Computed values

1. Y3InSc4Te4 (I4mm, #107): DFT (PBEsol) (remark: doubtful: the cell and its end members may not have kept one structure) mixing enthalpy with respect to P4/nmm YScTe and P4/nmm InScTe 49.23 meV atom⁻¹